r²SCAN run on Y2MgRh2 [Immm] finished: Vzz at the Y nucleus = -3.97 ×10²¹ V/m², EFG asymmetry (Y) = 0.36, Vzz at the Mg nucleus = 2.74 ×10²¹ V/m², EFG asymmetry (Mg) = 0.49, Mg quadrupolar coupling constant CQ (absolute value) = 13.2 MHz, highest nuclear quadrupole resonance frequency of magnesium = 3.79 MHz